First-principles data

We ran HSE on In<sub>2</sub>Mg<sub>2</sub>IBr<sub>3</sub>Cl<sub>2</sub> (space group Fmmm, orthorhombic) (remark: doubtful: the cell and its end members may not have kept one structure) and found that its energy of mixing ΔE<sub>mix</sub> (reference states: MgInBr<sub>2</sub>Cl and MgInI<sub>2</sub>Cl, both in space group P4/mmm) is 6.173 meV per atom. We ran MACE-MPA-0 (machine-learned potential) on MgInIBrCl (space group Pmmm) (remark: doubtful: the cell and its end members may not have kept one structure) and found that its energy of mixing ΔE<sub>mix</sub> (reference states: MgInBr<sub>2</sub>Cl and MgInI<sub>2</sub>Cl, both in space group P4/mmm) is 1.011 meV per atom.